Computed values

Compound, Space group, Method, Result
SrV2O4 (strontium vanadium oxide), C2221, r²SCAN+U, maximum local magnetic moment 1.48 μ_B; magnetization 0.00 T; energy change from FM to the most stable non-FM ordering -41 meV per magnetic atom
KSrNi2H6 (potassium strontium nickel hydride), Fm-3m, r²SCAN, maximum local magnetic moment 0.76 μ_B; magnetization 0.00 T; absolute spin polarisation at the Fermi level 0.00 %; energy change from FM to the most stable non-FM ordering -73 meV per magnetic atom